LuSBr (Pmmn): theory against experiment

### Density
| source | value | notes |
|---|---|---|
| r2SCAN+D4 | 5.63 g/cm³ | calculated |
| HSE06+D3 | 5.9 g/cm³ | calculated |
| r2SCANh | 5.34 g/cm³ | calculated |
| DFT-r2SCAN | 5.41 g/cm³ | calculated |
| rev-vdW-DF2 | 5.742 g/cm³ | calculated |
| r2SCAN+rVV10 | 5.77 g/cm³ | calculated |
| rVV10 | 5.667 g/cm³ | calculated |
| DFT-PBE | 4.84 g/cm³ | calculated |
| DFT-HSE06 | 4.89 g/cm³ | calculated |
| optB86b-vdW | 5.75 g/cm³ | calculated |
| experiment | 5.67 g/cm³ | FeOCl type, X-ray density |